Calculated properties

Ga₄TiO₈ in C2/m, No. 12 | r2SCAN shifted to the HSE06 gap | refractive index at 589 nm (at 10° from a) 1.92 | refractive index at 589 nm (along b) 2.00 | refractive index at 589 nm (at 45° from c) 2.02
PuMoF₆ in C2/m, No. 12 | r2SCAN+U shifted to the HSE06 gap | refractive index at 589 nm (at 25° from a) 1.61 | refractive index at 589 nm (along b) 1.63 | refractive index at 589 nm (at 44° from c) 1.67
BaNi2In8O15 in Cmc21 | r2SCAN+U shifted to the HSE06 gap | refractive index at 589 nm (along a) 2.05 | refractive index at 589 nm (along b) 2.07 | refractive index at 589 nm (along c) 2.06
RbTlI₂ in P4/mmm, No. 123 | r2SCAN shifted to the HSE06 gap + SOC | refractive index at 589 nm (across c) 2.44 | refractive index at 589 nm (along c) 2.40
C₁₃H₁₆FN₅O₂S₂ in P-1, No. 2 | r2SCAN+rVV10 shifted to the HSE06 gap | refractive index at 589 nm (at 17° from c) 1.70 | refractive index at 589 nm (at 39° from a) 1.80 | refractive index at 589 nm (at 18° from b) 1.98
CsMo₃O₈ in P-3m1, No. 164 | r2SCAN+U shifted to the HSE06 gap | refractive index at 589 nm (across c) 2.30 | refractive index at 589 nm (along c) 2.15
Cs₅BiMo₄O₁₆ in C2/c, No. 15 | r2SCAN shifted to the HSE06 gap + SOC | refractive index at 589 nm (along b) 1.92 | refractive index at 589 nm (at 6° from a) 1.93 | refractive index at 589 nm (nearly perpendicular to the ab plane) 1.94
La₃AgGeS₇ in P6₃, No. 173 | r2SCAN shifted to the HSE06 gap | refractive index at 589 nm (across c) 2.73 | refractive index at 589 nm (along c) 2.69